According to r2SCAN shifted to the HSE06 gap, Tl4V2O7 (space group P-3m1) has a refractive index for 589 nm light polarised normal to the c axis of 2.46 and a refractive index along the c axis at 589 nm of 2.26. At the DFT (r2SCAN) level, Sr₂RhAg₃Sn₄ (space group No. 115) shows a real part of the relative permittivity at 633 nm of -8.2 and an ε″(633 nm) of 8.3. At the DFT (r2SCAN) level, LaPd₂In₂ (space group No. 11) shows a C44 of 17.6 GPa, a C55 of 17.1 GPa, a C66 of 10.2 GPa, a C15 of 9.3 GPa, a C25 of 0.5 GPa and a C35 of -4.0 GPa. According to r2SCAN+U, NaCa3Mg3FeSi8O24 (space group P2) has a computed bandgap of 3.11 eV.